Simulation summary

[scalar-relativistic r2SCAN] S–Cl pair (neutral atoms, isolated), lowest electronic state found, the interaction energy over the bare nuclei's repulsion (remark: not checked against measurements): screening function φ(1 Å) = 0.0191, screening function φ(1.1 Å) = 0.0128, screening function φ(1.2 Å) = 0.00819, screening function φ(1.3 Å) = 0.00488, screening function φ(1.4 Å) = 0.00257, screening function φ(1.5 Å) = 0.000976
[scalar-relativistic r2SCAN] Fe–La pair (neutral atoms, isolated), lowest electronic state found, the interaction energy over the bare nuclei's repulsion (remark: not checked against measurements): screening function φ(0.3 Å) = 0.126, screening function φ(0.35 Å) = 0.0984, screening function φ(0.4 Å) = 0.0787, screening function φ(0.45 Å) = 0.0626, screening function φ(0.5 Å) = 0.0495, screening function φ(0.6 Å) = 0.0320
[scalar-relativistic r2SCAN] Be–Al pair (neutral atoms, isolated), lowest electronic state found, the interaction energy over the bare nuclei's repulsion (remark: not checked against measurements): screening function φ(0.25 Å) = 0.286, screening function φ(0.3 Å) = 0.245, screening function φ(0.35 Å) = 0.209, screening function φ(0.4 Å) = 0.175, screening function φ(0.45 Å) = 0.147, screening function φ(0.5 Å) = 0.122
[scalar-relativistic r2SCAN] Zn–Kr pair (neutral atoms, isolated), lowest electronic state found, the interaction energy over the bare nuclei's repulsion (remark: not checked against measurements): screening function φ(2 Å) = 0.000397, screening function φ(2.2 Å) = 0.000245, screening function φ(2.4 Å) = 0.000153, screening function φ(2.6 Å) = 9.5e-05, screening function φ(2.8 Å) = 5.8e-05, screening function φ(3 Å) = 3.43e-05
[scalar-relativistic r2SCAN] Nb–Ba pair (neutral atoms, isolated), lowest electronic state found, the interaction energy over the bare nuclei's repulsion (remark: not checked against measurements): screening function φ(1.4 Å) = 0.00226, screening function φ(1.5 Å) = 0.00159, screening function φ(1.6 Å) = 0.00110, screening function φ(1.8 Å) = 0.000473, screening function φ(2 Å) = 0.000161, screening function φ(2.2 Å) = 1.6e-06
[scalar-relativistic r2SCAN] Cl–Rb pair (neutral atoms, isolated), lowest electronic state found, the interaction energy over the bare nuclei's repulsion (remark: not checked against measurements): screening function φ(0.2 Å) = 0.254, screening function φ(0.25 Å) = 0.195, screening function φ(0.3 Å) = 0.152, screening function φ(0.35 Å) = 0.123, screening function φ(0.4 Å) = 0.101, screening function φ(0.45 Å) = 0.0833
[scalar-relativistic r2SCAN] an isolated pair of neutral H and Sb atoms, lowest electronic state found, the interaction energy over the bare nuclei's repulsion (remark: not checked against measurements): screening function φ(0.6 Å) = 0.0579, screening function φ(0.7 Å) = 0.0414, screening function φ(0.8 Å) = 0.0292, screening function φ(0.9 Å) = 0.0198, screening function φ(1 Å) = 0.0124, screening function φ(1.1 Å) = 0.00672
[scalar-relativistic r2SCAN] P–Sn pair (neutral atoms, isolated), lowest electronic state found, the interaction energy over the bare nuclei's repulsion (remark: not checked against measurements): screening function φ(2 Å) = -0.000363, screening function φ(2.2 Å) = -0.000551
[scalar-relativistic r2SCAN] Rb–Au pair (neutral atoms, isolated), lowest electronic state found, the interaction energy over the bare nuclei's repulsion (remark: not checked against measurements): screening function φ(2.4 Å) = -0.000109
[scalar-relativistic r2SCAN] Rh–Hf pair (neutral atoms, isolated), lowest electronic state found, the interaction energy over the bare nuclei's repulsion (remark: not checked against measurements): screening function φ(0.8 Å) = 0.0106, screening function φ(0.9 Å) = 0.00698, screening function φ(1 Å) = 0.00458
[scalar-relativistic r2SCAN] Sc–Sb pair (neutral atoms, isolated), lowest electronic state found, the interaction energy over the bare nuclei's repulsion (remark: not checked against measurements): screening function φ(0.6 Å) = 0.0404, screening function φ(0.7 Å) = 0.0276, screening function φ(0.8 Å) = 0.0197, screening function φ(0.9 Å) = 0.0146, screening function φ(1 Å) = 0.0109, screening function φ(1.1 Å) = 0.00815
[scalar-relativistic r2SCAN] Pd–Hf pair (neutral atoms, isolated), lowest electronic state found, the interaction energy over the bare nuclei's repulsion (remark: not checked against measurements; lacks spin-orbit coupling, which matters here): screening function φ(1.1 Å) = 0.00313, screening function φ(1.2 Å) = 0.00209, screening function φ(1.3 Å) = 0.00137, screening function φ(1.4 Å) = 0.000871, screening function φ(1.5 Å) = 0.000523, screening function φ(1.6 Å) = 0.000284
[scalar-relativistic r2SCAN] an isolated pair of neutral N and Zr atoms, lowest electronic state found, the interaction energy over the bare nuclei's repulsion (remark: not checked against measurements): screening function φ(0.45 Å) = 0.0896, screening function φ(0.5 Å) = 0.0740, screening function φ(0.6 Å) = 0.0514, screening function φ(0.7 Å) = 0.0349
[scalar-relativistic r2SCAN] He–W pair (neutral atoms, isolated), lowest electronic state found, the interaction energy over the bare nuclei's repulsion (remark: not checked against measurements): screening function φ(0.35 Å) = 0.111, screening function φ(0.4 Å) = 0.0894, screening function φ(0.45 Å) = 0.0727, screening function φ(0.5 Å) = 0.0593
[scalar-relativistic r2SCAN] H–In pair (neutral atoms, isolated), lowest electronic state found, the interaction energy over the bare nuclei's repulsion (remark: not checked against measurements): screening function φ(0.6 Å) = 0.0548, screening function φ(0.7 Å) = 0.0384, screening function φ(0.8 Å) = 0.0272, screening function φ(0.9 Å) = 0.0186, screening function φ(1 Å) = 0.0121, screening function φ(1.1 Å) = 0.00694
[scalar-relativistic r2SCAN] an isolated pair of neutral C and Tl atoms, lowest electronic state found, the interaction energy over the bare nuclei's repulsion (remark: not checked against measurements; lacks spin-orbit coupling, which matters here): screening function φ(1.4 Å) = 0.00153, screening function φ(1.5 Å) = 0.000841, screening function φ(1.6 Å) = 0.000361, screening function φ(1.8 Å) = -0.000324, screening function φ(2 Å) = -0.000721